Computed values

| crystal | symmetry | case | theory | remark | result |
|---|---|---|---|---|---|
| interfacial Sn in the Mo(110)/N-TiN(111) coincidence interface (N-terminated TiN) | - | one solute atom per 0.98 nm², matched at 14:13 surface cells, rotated by 0.8°, TiN strained by 0.2% and -2.7% | r²SCAN | not checked against measurements; an idealized interface, with no sites tried inside the TiN; the fracture surfaces are metastable | E_seg,FS (solute, bulk Mo substitutional site to TiN fracture surface, negative if bound) -2.80 eV |
| shorted FeCAP made of (001)-oriented Pca21 Hf0.5Zr0.5O2 and (111)-oriented, nitrogen-terminated TiN electrodes | - | 8 cation planes thick, ordered alloy, rock-salt TiN strained to fit the film, abrupt single-domain model, polarization counted from cubic fluorite, with 1/2 O added for each outermost cation at its top interface, polarized away from the top interface | r²SCAN+rVV10 | not checked against measurements | mean out-of-plane polar shift between the cation and anion sublattices in the bulk 0.29 Å |
| amorphous In2O3 | - | In atom (with a share of the trapped electrons; neighbours O at 2.08, 2.08, 2.19 and 2.25 Å; nearest metal In at 2.88 Å; 1.7 Å from the defect) at an O vacancy (charge 0; the missing O was bonded to 4 In; nearest metals In at 1.7 Å, In at 2.2 Å, In at 2.3 Å, In at 2.6 Å and In at 3.8 Å) | LAK on r²SCAN geometries | such values missed their lab check, which had only other elements; a learned potential made the glass; it may ionize in a larger cell; includes a lasting rearrangement of the glass; the sign means little, as η is near 1 | C_Q (e²qQ/h) of ¹¹⁵In -181 MHz; EFG asymmetry parameter η 0.92 |
| Ge vacancy with added 3 H near the interface of pseudomorphic Si0.5Ge0.5 on Si(001) | - | 3.5 Å into the Si0.5Ge0.5 from interface 1 | r²SCAN | one site in one model; a nearby site is lower; a lower state of another sort isn't counted; not checked against measurements | energy released on binding 3 free H atoms at constant charge 0 8.35 eV; energy released on binding 3 free H atoms, E_F = E_VBM of Si0.5Ge0.5 8.35 eV |
| the gas-phase dissociative ionization e⁻ + Se(NH2)(OtBu) → Se(OtBu) + NH2⁺ + 2 e⁻ | - | - | ωB97M-V//ωB97X-D3(BJ) | not checked against measurements | thermochemical threshold at 0 K 13.65 eV |
| Ni3Si | Pm-3m | K on Si's site, rich limits set by the pure elements or spontaneous vacancies, ignoring other compounds | r²SCAN | not checked against measurements | heat of solution of bulk potassium at the Ni-rich limit 5.15 eV; heat of solution of bulk potassium at the Si-rich limit 6.89 eV |
| surface reaction SiBrCH3(a) → SiCH3(a) + Br(a) on the Si termination of HfSi(210) (unit cell axes b < c < a) | - | - | rev-vdW-DF2 | not checked against measurements | reaction energy with each species adsorbed separately 0.14 eV |
| second transition state in the aqueous cleavage of the Si-O bond of Si(OH)2-O in the ring Si(OH)2O(SiH2O)2 (a cluster model of strained SiO2) by HF with H3PO4 | - | 3 further explicit waters, etchant at 1 mol/L, its parts already together, associative path; at this point: Si-O breaks and H transfer | ωB97M-V/SMD//B3LYP-D4 | - | Si-O WBO (bond to leaving group) 0.37; IAO atomic charge at the Si centre 1.92 e; leaving-oxygen IAO charge -0.92 e |
| near-interface H interstitial at coherently strained In0.5Ga0.5P on GaAs(001) | - | 7.1 Å into the GaAs from interface 1, bonded to 1 As + 1 Ga at charge +1, bonded to 1 Ga at charge -1 | HISS | one site in one model; a metastable level in HSE06; the same calculation in HSE06 missed its lab check | E(+1/0) − E_V, with E_V of GaAs 1.43 eV; E(0/-1) − E_V, with E_V of GaAs 0.63 eV |
| germanium (Ge) | - | substitutional Cr impurity (CrGe), neutral, 2 unpaired electrons | HSE06 (partly with r²SCAN force constants) + T-matrix | not checked against measurements; leaves out scattering by the defect's spin or reorientation; from a small supercell, whose images affect the defect strongly | lowest phonon resonance frequency (sharp or broad resonance) in the scattering phase shifts 1.9 THz |
| OH-terminated α-cristobalite SiO2(101) with 4.9 single Si-OH groups per nm² | - | loss peak (mostly the O-H stretch of hydrogen-bonded OH bonded to Ge; the lower in wavenumber of 2 such) in the infrared difference spectrum (after less before, reacting groups only, field normal to the surface, 20 cm-1 line width) of the step Ge-O-H* + HfCl4 → Ge-O-HfCl3* + HCl (earlier: GeCl4 binds at O-H and loses Cl as HCl, then H2O replaces the grafted group's Cl with OH, releasing HCl (three times)), 1.6 nm² cell | r²SCAN+rVV10 | such values missed their lab check in r2SCAN+rVV10; the product may have lower forms | ν̃_harm 3361 cm-1 |
| isolated Mo adatom on the single-layer Cu0.75Mo0.25/Cu(111) surface alloy | - | - | GGA-PBEsol | not checked against measurements; a lower route may have been missed; functionals disagree on its spin; the added element's arrangement is assumed | hopping diffusion barrier E_hop along the lowest-barrier direction 0.725 eV |
| In-Ga-Zn oxide (amorphous, 2:1:1 metal atomic ratio) | - | O atom (neighbours Ga at 1.96 Å (which has 5 O), Zn at 1.98 Å (4 O), Zn at 2.13 Å (5 O), In at 2.14 Å (6 O); 2.62 Å from the defect) at interstitial H (charge -1; as H on metal; nearest metals Ga at 1.6 Å, In at 2.6 Å, Ga at 2.7 Å, Zn at 2.7 Å and Ga at 2.8 Å) | r²SCAN | such values missed their lab check; a learned potential made the glass; usually not the lowest form at this charge | ¹⁷O quadrupole coupling C_Q (eQV_zz/h) 2.63 MHz; EFG asymmetry parameter η 0.54 |
| dimerized 2×1 (100) surface of Si0.5Ge0.5 with one hydrogen atom chemisorbed on each dimer atom | - | band of the N-C stretch of CH3 bonded to N (mixed with the C-C stretch of CH3 bonded to C; 3 modes per cell) at the reacting site after the step Si-H* + Hf(NEtMe)4 → Si-Hf(NEtMe)3* + HNEtMe, 1.2 nm² cell | rev-vdW-DF2 | not checked against measurements; one random arrangement of the alloy; the product may have lower forms | IR intensity per cell with the field normal to the surface 9.0 km/mol |
| the reaction CoCp(CO)2(g) + 2 SiH4(g) → CoSi2(s) + CH3CCH(g) + C2H2(g) + 2 CO(g) + 7/2 H2(g) | - | - | r²SCAN+rVV10//rev-vdW-DF2 | this method missed its lab check, putting depositions too far uphill | reaction energy (electronic) 3.51 eV; Gibbs free energy change at 200 °C for gaseous reactants and products each at 1 bar 0.31 eV; Gibbs free energy change at 300 °C for gaseous reactants and products each at 1 bar -0.29 eV; Gibbs free energy change at 400 °C for gaseous reactants and products each at 1 bar -0.91 eV |
| Sn_6 cluster adsorbed on Pt(111) | - | unreacted with the surface | GGA-PBEsol | the same calculation in r2SCAN+rVV10 missed its lab check; a larger cell may hold a lower, longer shape | heaped or upright minus flat-lying energy difference 1.72 eV |
| fluorinated m-HfO2(-111), F areal density 18.3 × 10¹⁴ cm⁻² | - | ligand transfer F* + Al(CH3)3 → CH3* + AlF(CH3)2, which hands CH3 to a top Hf atom (originally bonded to 5 F and 3 O; already with 1 CH3 in place of as many F), 1.31 nm² cell | RPBE//r²SCAN+rVV10 | r2SCAN+rVV10 missed its lab check on barriers; a higher saddle may lie on the way; a surface atom is also pulled from its site; the product has a lower form; the starting surface has a lower form; the surface is metastable, as it has a lower form | overall energy barrier, desorption included (largest energy rise from any state to any later state) 0.84 eV |
| α-quartz germanium dioxide | - | Ge-site Ti (TiGe), charge +1, spin 1/2, about C1 symmetry, nucleus: O with 1 Ge at 1.76 Å and 1 Ti at 1.77 Å, 2.89 Å from the atom with the most spin | r²SCAN on HSE06 geometries | a lower, rearranged state exists | ¹⁷O nuclear quadrupole coupling e²Qq/h -3.73 MHz; atomic spin population (Voronoi partitioning) 0.084 electrons |
| MgZnO2 (Pmc21) with 6.25% of the Zn sites occupied by In (1.3×10²¹ cm⁻³) | - | ordered alloy, periodic array of neutral dopants, at the undoped r2SCAN lattice, site symmetry m | r²SCAN | not checked against measurements | mean NN distance d_NN of In 2.083 Å; length of the shortest bond to indium 2.071 Å; longest bond distance from In to its first coordination shell 2.101 Å; displacement of the In atom from its ideal lattice site 0.04 Å; average first-shell distance around the replaced atom in the undoped lattice 1.982 Å |
| conversion of Al(CH3)* + H* to Al* + CH4* over Ni2Al3(10-11) with Al termination | - | - | r²SCAN+rVV10//rev-vdW-DF2 | the same calculation in rev-vdW-DF2 missed its lab check | energy barrier measured from the isolated adsorbed reactants 1.92 eV |
| Si3H8* splitting into SiH3SiH2* and SiH3* on the (112) facet of tetragonal WSi2, Si-terminated, with 4.0 N(CH3)2 per nm² preadsorbed | - | 1.24 nm² cell | RPBE//rev-vdW-DF2 | not checked against measurements | reaction energy with each species adsorbed separately 0.58 eV |
| aqueous redox couple [CeF3(H2O)5]⁺/[CeF3(H2O)4], written as [CeF3(H2O)5]⁺ + e⁻ ⇌ [CeF3(H2O)4] + H2O | - | - | ωB97M-V/SMD//B3LYP-D4 with 12 explicit outer waters | the method's mean absolute error on like measurements is 0.19 V | E° vs SHE 1.22 V |
| gas-phase formation of TaH4Cl and BH2Cl from TaH3Cl2 and BH3 via ligand exchange | - | - | PW6B95-D3(BJ)//ωB97X-D3(BJ) | not checked against measurements | ΔH_r(T = 298 K) 107.9 kJ/mol |
| ordered Ga0.125Al0.875N | Cm | Al-site K (KAl), an ordered alloy, on the 2a site with 4 N neighbours at a mean 1.90 Å, with the pure elements as reservoirs | r²SCAN with HSE06 band edges | a lower state may be missing; not converged with the cell's size; not checked against measurements | formation energy with the Fermi level at midgap 8.29 eV; stable charge state q at midgap E_F -2 e |
| gaseous NiOBr | - | name: bromooxonickel | G0W0@ωB97X-D3(BJ)//ωB97X-D3(BJ) | not checked against measurements | electron binding energy of occupied level 13, numbered downward from the highest with degenerate levels taken together 13.7 eV; electron binding energy of occupied level 14, numbered downward from the highest with degenerate levels taken together 14.4 eV; electron binding energy of occupied level 15, numbered downward from the highest with degenerate levels taken together 15.8 eV; electron binding energy of occupied level 16, numbered downward from the highest with degenerate levels taken together 16.0 eV; electron binding energy of occupied level 17, numbered downward from the highest with degenerate levels taken together 16.5 eV; electron binding energy of occupied level 18, numbered downward from the highest with degenerate levels taken together 23.7 eV |
| V_O defect in the interface region of SiO2 on Si(110) | - | 5.0 Å into the amorphous SiO2 from interface 1, total charge 0, reaction: Si-Si + a free H atom → Si• + H-Si, or a bridge of H | r²SCAN + transition-state theory with a kT/h prefactor | one path at one site in one model; not checked against measurements | log10 of the ZPE-corrected forward rate constant in s⁻¹ at 125 °C -0.4; log10 of the ZPE-corrected forward rate constant in s⁻¹ at 400 °C 5.3; log10(k_reverse [s⁻¹]) at 125 °C, incl. ZPE -16.9; log10(k_reverse [s⁻¹]) at 400 °C, incl. ZPE -4.5 |
| alpha-alumina | - | C interstitial (C_i), charge -2, no free-carrier scattering, 1e20 defects/cm³ | PBEsol (partly with r²SCAN force constants) + T-matrix and Boltzmann transport | the same calculation in r2SCAN missed its lab check on dopants that give free carriers; the defect's scattering is probably a little low | 300 K lattice thermal conductivity k_⊥c 25.5 W m-1 K-1; lattice thermal conductivity along the c axis at room temperature 25.8 W m-1 K-1 |
| c-boron nitride | - | pair made of B-site Mg and a B-site vacancy (MgB–VB), charge -1, spin 1/2, about C1 symmetry, nucleus: B with 4 N at 1.53 to 1.58 Å, 1.53 Å from the atom with the most spin | r²SCAN on HSE06 geometries | the ground state is unsure | e²qQ/h for ¹¹B -0.45 MHz; atomic spin population (Voronoi partitioning) -0.004 electrons |
| one Re atom on free-standing monolayer 1H-WSe2 with two neighbouring Se vacancies in the upper face | - | at the transition state for passing through | r²SCAN+rVV10 | - | deformation energy of the sheet 3.62 eV |
| OH-saturated Si(111), one OH per top Si | - | one impact of a neutral 25 eV Ar atom, incident along the normal, aimed at a point 0.1 Å from the highest Si atom, on a line that passes 0.70 Å from H 2.1 Å above the top and 0.18 Å from O 1.7 Å above the top, slab at 0 K | r²SCAN molecular dynamics | one trajectory, not a mean | maximum E_recoil over all H atoms of the slab 1.58 eV |
| ScAl | Pm-3m | La on Al's site, rich limits set by the pure elements or spontaneous vacancies, ignoring other compounds | RPBE on r²SCAN geometries | not checked against measurements; may not be converged with the cell's size | heat of solution of bulk lanthanum at the Sc-rich limit 1.71 eV; heat of solution of bulk lanthanum at the Al-rich limit 2.57 eV |
| SiH4 adsorbed on the Mo(321) surface precovered with 6.3 × 10^14 I atoms/cm² | - | 1.11 nm² cell | rev-vdW-DF2 | this method missed its lab check on clean surfaces; an adsorbed state may be short-lived; it may split as it lands | binding energy to the surface (negative if bound) -1.03 eV |